First-principles data

compound & case & method & remark & log10 of the rate constant from the adsorbed state in s⁻¹ at 250 °C \\
\hline
a-SiO2 with a surface OH coverage of 4.1 per nm² & reaction O-H* + Ru(chd)(CO)3 → O-Ru(CO)3(chd·H)* (Ru(chd)(CO)3 = tricarbonyl(1,3-cyclohexadiene)ruthenium) at a full inhibitor layer of bis(dimethylamino)dimethylsilane (bound by SiMe2(NMe2)2 + H* → SiC4H12N* + C2H7N; 2.1 per nm²), less one molecule per cell,, A = 1.45 nm², P = 10 Pa & transition-state theory on ωB97M-V//r²SCAN+rVV10 & not checked against measurements; an unconfirmed saddle; one patch of a glass that a learned potential made; the reference layer relaxed to a lower form; the slab has a lower form; with estimated vibrations & -2.0 \\